Calculated properties

According to LAK with a full core hole on r2SCAN geometries, a hydroxyl's O at interstitial H (charge +1) in amorphous InGaZnO$_{4}$ (remark: such values missed their lab check; a learned potential made the glass; some sites aren't minima in HSE06; some sites include a lasting rearrangement of the glass) has a ⟨ΔE$_{centroid}$⟩ (O K-edge XAS, same atom with defect minus without, mean over 66 sites) of 0.90 eV, a first-moment (centroid) shift ΔE of the O K-edge absorption versus the same atom in the defect-free host, lowest of 66 sites of 0.37 eV, a highest value over 66 sites of the oxygen K-edge X-ray absorption centroid shift, referenced to the same atom without the defect of 1.49 eV and a 1σ dispersion of the change in X-ray absorption centroid position at the oxygen K edge over 66 sites of 0.20 eV.